First-principles data

With RPBE, we obtain for Nb_6 adsorbed on pristine CoSi2(111) with an outermost Si-Co-Si trilayer (most stable cluster geometry obtained, surface reaction not included) (remark: the same calculation in r2SCAN+rVV10 missed its lab check; a larger cell may hold a lower, longer shape; rests on an intact structure that is metastable against reacting with the surface) a single-atom removal energy, referenced to an isolated adatom on the surface of -0.71 eV, a binding energy relative to separate adsorbed clusters of 4 and 2 atoms (positive if bound) of 0.38 eV and a binding energy relative to separate adsorbed clusters of 3 and 3 atoms (positive if bound) of -0.67 eV.
With GGA-PBEsol, we obtain for a 6-atom Au cluster on Si(111), with one CH3 on each top Si atom (lowest form found, unreacted with the surface) (remark: the same calculation in r2SCAN+rVV10 missed its lab check; may include a change of the surface itself; an atom lies within the surface; includes the cost of raising sunken adatoms to the surface; the intact adatom is only metastable; a larger cell may hold a lower, longer shape; rests on an intact structure that is metastable against reacting with the surface) a single-atom removal energy, referenced to an isolated adatom on the surface of 2.32 eV.